According to harmonic transition-state theory on RPBE//rev-vdW-DF2, N(CH3)2* dissociation into CH3NCH2* and H* on Si-terminated NbSi2(10-12) with 5.9 preadsorbed N atoms per nm² (1.53 nm² cell) (remark: the surface itself rearranges; the layer has a lower arrangement that the search missed; the barrier may be too low, as DFT didn't follow the whole path) has a log10 of the forward rate constant in s⁻¹ (200 °C) of 3.2, a log10 of the forward rate constant in s⁻¹ (300 °C) of 5.1 and a log10 of the forward rate constant in s⁻¹ (400 °C) of 6.3.

According to PBEsol ΔSCF on r²SCAN+rVV10 geometries, a C atom (bonded to H, 2 C and Ru; C-C 1.44 to 1.46 Å, C-Ru 2.12 Å; one of 2 alike) of intact adsorbed Ru(EtCp)2 on bare (110) face of RuAl (coverage 1.00 per nm²) (remark: not checked against measurements; partly dissociated, with a bond stretched by over 18%; at best metastable, as a reacted form is lower) has a core-level C 1s binding-energy shift (relative to C bonded to H, 2 C and Ru in gaseous Ru(EtCp)2, a mean over 2 such atoms, after adding the adsorbate-free surface's work function) of -0.88 eV.